Calculated properties

With r²SCAN, we obtain for Ni3AlSn in P2/m a net magnetic moment μ of 0.00 Bohr magnetons per atom. Calculations on Ti2MnIn in P4/mmm with r²SCAN yield a net magnetic moment μ of 0.00 Bohr magnetons per atom. With r²SCAN+rVV10, we obtain for Ni2CrSe3 in Pmmn a net magnetic moment μ of 0.00 Bohr magnetons per atom. Calculations on Ti2AsF in P4/mmm with r²SCAN+rVV10 yield a net magnetic moment μ of 0.00 Bohr magnetons per atom. With r²SCAN, we obtain for Nb4Si3 in I-43d a net magnetic moment μ of 0.00 Bohr magnetons per atom. Calculations on In2Sn2O5 in P21/m with r²SCAN+rVV10 yield a net magnetic moment μ of 0.00 Bohr magnetons per atom. Calculations on RbK3Na2Al2H12 in P-4m2 with r²SCAN yield a net magnetic moment μ of 0.00 Bohr magnetons per atom. As measured, ZnO (P63mc) has a saturation moment per atom of 0.0045 μB (298 K, defect-induced, 480 nm sputtered oxygen-tuned film; thicker films diamagnetic, SQUID magnetometry). With r²SCAN, we obtain for ZnO in Pa-3 a net magnetic moment μ of 0.00 Bohr magnetons per atom. With r²SCAN, we obtain for GaZr2MoN5 in Pm a net magnetic moment μ of 0.00 Bohr magnetons per atom. With r²SCAN, we obtain for MnAlSi2 in P21/c a net magnetic moment μ of 0.00 Bohr magnetons per atom. With r²SCAN+rVV10, we obtain for Mn3Se2S in P63/mmc a net magnetic moment μ of 0.00 Bohr magnetons per atom. Calculations on Y2GeTe4 in Pnma with r²SCAN+rVV10 yield a net magnetic moment μ of 0.00 Bohr magnetons per atom.